DFT results

According to rev-vdW-DF2//r2SCAN+rVV10, the etch step (*O)SiF2(CH3) + HF(g) → *OH + SiF3(CH3)(g) (HF breaking the last Si-O back bond) on SiO2(101) surface in the α-cristobalite phase with a silanol number of 4.9 OH/nm² (single silanols) (lateral cell size: 1.63 nm²) (remark: not checked against measurements) has an adsorption energy of the pre-reaction complex (negative if exothermic) of -0.54 eV, a reaction energy ΔEr (free reactants → free products) of -0.09 eV, a ΔE (separated reactants → adsorbed products) of -0.37 eV and an energy required to desorb the volatile reaction product of 0.29 eV.

At the HSE06-D3(BJ)//r2SCAN+rVV10 level, the etch step (*Si)3Si• + C2F6(g) → (*Si)3SiF + CF3(CF2)(g) (the dangling bond taking F from C2F6) on H-Si(111) surface with each top Si atom singly terminated (lateral cell size: 1.15 nm²) (remark: not checked against measurements) shows an adsorption energy of the pre-reaction complex (negative if exothermic) of -0.16 eV, a reaction energy ΔEr (free reactants → free products) of -0.36 eV, a ΔE (separated reactants → adsorbed products) of -0.56 eV and an energy required to desorb the volatile reaction product of 0.20 eV.

At the HSE06-D3(BJ)//r2SCAN+rVV10 level, the etch step (*N)2(*NH)Si(NH2) + HBr(g) → (*N)2(*NH)SiBr + NH3(g) (HBr replacing NH2) on NH2/NH-terminated β-Si3N4(0001) (6.0 and 6.0 nm⁻², respectively) (in-plane supercell area: 1.50 nm2) (remark: not checked against measurements; a proton is already shared or passed in the adsorbed state) shows an adsorption energy of the unreacted molecule (negative = exothermic) of -1.26 eV.

According to HSE06-D3(BJ)//r2SCAN+rVV10 with a ωB97M-V cluster correction, the etch step (*Ge)GeHF2 + H2O(g) → *GeH + GeHF2(OH)(g) (H2O breaking the last Ge-Ge back bond) on H-Ge(111) surface with each top Ge atom singly terminated (lateral cell size: 1.25 nm²) (remark: not checked against measurements) has an adsorption energy of the pre-reaction complex (negative if exothermic) of -0.30 eV, a reaction energy ΔEr (free reactants → free products) of 0.32 eV, a ΔE (separated reactants → adsorbed products) of 0.06 eV and an energy required to desorb the volatile reaction product of 0.26 eV.